Computed values

Compound; Space group; System; Method; Remark; Result
VFe5CoPd; P4/mmm; (100) surface; DFT-r2SCAN; -; surface formation energy 2.29 J/m2
Tl3BiSe3; R3m; (01-12) surface; DFT-r2SCAN; -; surface formation energy 0.18 J/m2
GaCoSc(101); Pnma; -; RPBE; on (101), next to Co and Sc; "RPBE energy barrier for dissociative chemisorption of N₂(g) 0.06 eV; activation barrier Ea for N₂(ads) dissociation calculated with the RPBE functional 1.04 eV; N₂ dissociation TS energy (RPBE) 0.06 eV; RPBE dissociative adsorption energy of N₂ (adjacent fragments) -1.04 eV"
NdCsTe₂(101̄4); R3̄m; -; r²SCAN+rVV10; 4f levels left out; ionization potential (IP) 4.50 eV
InCaP₁₂ON₂₁; P2₁/m; -; r²SCAN+rVV10; -; net magnetic moment μ 0.00 Bohr magnetons per atom
Li15Al16O32; R-3m; -; DFT-r2SCAN; -; net magnetic moment μ 0.00 Bohr magnetons per atom
Ta₂Zr₄BeBr₁₂(031̄); P1̄; -; r²SCAN+rVV10; -; surface formation energy 0.26 J/m2
V₂SiO₄; Imma; -; harmonic phonons (r²SCAN, with PBEsol+U's Born charges); -; "frequency of the lowest-lying optic mode at the Brillouin-zone centre (r²SCAN, imaginary taken as negative) 145 1/cm; max. phonon frequency at q = 0 (r2SCAN, without NAC) 917 1/cm; ω_min at cell-doubling q-points (r2SCAN, negative if imaginary) 93 1/cm; r2SCAN most negative phonon frequency (0 if no imaginary modes) 0 1/cm; maximum phonon frequency (r2SCAN) 986 1/cm; average phonon frequency (r2SCAN) 444 1/cm"
W₂Ti; Fd3̄m; -; DFT-r2SCAN; -; "shear modulus G 97 GPa; tensile modulus 255 GPa"
RbB₄CN₃; Cmcm; neutral nitrogen monovacancy (V_N); DFT-r2SCAN; -; change in net magnetic moment per vacancy 1 μ_B
ReSiB; I4mm; (101) surface; DFT-r2SCAN; -; surface formation energy 2.45 J/m2
alpha-CuV2O6; P-1; (011) surface; r²SCAN+U+rVV10; -; ionization potential (IP) 8.35 eV